Computed values

When the reaction Ru(tmm)(CO)3 → Ru(tmm)(CO)2* + CO (Ru(tmm)(CO)3 = tricarbonyl(trimethylenemethane)ruthenium) at a full inhibitor layer of acetic acid (bound by AcOH + OH* → C2H3O2* + H2O; 0.7 per nm²) on methyl-functionalized amorphous SiO$_{2}$ (model of SiOCH) with 2.8 Si-CH$_{3}$/nm² and 1.4 OH/nm² (1.45 nm² slab cell, gas phase at 10 Pa) is calculated with transition-state theory on HSE06-D3(BJ)//r2SCAN+rVV10 (remark: not checked against measurements; one patch of a glass that a learned potential made; the slab may have a lower form; with estimated vibrations), the Arrhenius activation energy of the gaseous product's desorption step, 250 °C is 0.14 eV and the lg(k$_{des}$/s⁻¹) for gaseous product desorption, T = 250 °C is 12.7.